DFT results

formula; symmetry; case; method; calculated bandgap [eV]
Nb2Si; No. 140; (101) facet, film thickness 7.8 Å; PBEsol; 0.00
ErPd2In; No. 225; -; HSE06; 0.00
Zr3NbC2N2; R-3m; (11-20) surface, 8.1 Å film; HSE06; 0.00
Rb3RhH6; No. 225; (110) facet, film thickness 6.1 Å; optB86b-vdW; 1.37